Computed values

Calculations on H interstitial in amorphous In-W-O (In:W = 5:1) (165-atom supercell, sample 5, E_F at the CBM, referenced to ½H2) with HSE06 (remark: a learned potential made the glass; the activation energy is too high, to judge by measurements on In-Ga-Zn oxides) yield a combined formation (lowest) and long-range migration energy, E_f + E_b, in the +1 charge state of 0.36 eV.
With HSE06 (relaxed in HSE06), we obtain for H interstitial in amorphous In-W-O (In:W = 14:1) (156-atom supercell, sample 1, E_F at the CBM, referenced to ½H2) (remark: a learned potential made the glass; the activation energy is too high, to judge by measurements on In-Ga-Zn oxides) a combined formation (lowest) and long-range migration energy, E_f + E_b, in the +1 charge state of -0.07 eV.
Calculations on H interstitial in amorphous In-Zn-O (In:Zn = 1:2) (156-atom supercell, sample 4, E_F at the CBM, referenced to ½H2) with r²SCAN (remark: a learned potential made the glass; the activation energy is too high, to judge by measurements) yield a combined formation (lowest) and long-range migration energy, E_f + E_b, in the +1 charge state of -0.26 eV.
Calculations on hydrogen interstitial defect in amorphous In-Ga-Zn oxide of metal composition In:Ga:Zn = 4:1:1 (174-atom supercell, sample 7, E_F at the CBM, referenced to ½H2) with DD-PBE0 (remark: a learned potential made the glass; the activation energy is too high, to judge by measurements; corrected for the glass's own relaxation) yield a combined formation (lowest) and long-range migration energy, E_f + E_b, in the +1 charge state of 0.00 eV.
Calculations on hydrogen interstitial defect in amorphous In-Hf-Zn oxide of metal composition In:Hf:Zn = 3:1:2 (145-atom supercell, sample 4, E_F at the CBM, referenced to ½H2) with HISS (remark: a learned potential made the glass; the activation energy is too high, to judge by measurements on In-Ga-Zn oxides) yield a combined formation (lowest) and long-range migration energy, E_f + E_b, in the +1 charge state of 0.78 eV.
Calculations on interstitial H in amorphous In-Sn oxide (In:Sn = 5:1) (155-atom sample no. 5, Fermi level at the conduction band minimum, against ½H2) with HISS (remark: a learned potential made the glass; the activation energy is too high, to judge by measurements on In-Ga-Zn oxides) yield a combined formation (lowest) and long-range migration energy, E_f + E_b, in the +1 charge state of 0.20 eV.
With DD-PBE0, we obtain for hydrogen interstitial defect in amorphous In-Sn-Zn oxide of metal composition In:Sn:Zn = 4:1:1 (150-atom supercell, sample 2, E_F at the CBM, referenced to ½H2) (remark: a learned potential made the glass; the activation energy is too high, to judge by measurements on In-Ga-Zn oxides) a combined formation (lowest) and long-range migration energy, E_f + E_b, in the +1 charge state of -0.12 eV.
Calculations on interstitial H in amorphous In-Ga oxide (In:Ga = 1:2) (180-atom sample no. 8, Fermi level at the conduction band minimum, against ½H2) with DD-PBE0 (remark: a learned potential made the glass; the activation energy is too high, to judge by measurements) yield a combined formation (lowest) and long-range migration energy, E_f + E_b, in the +1 charge state of 1.00 eV.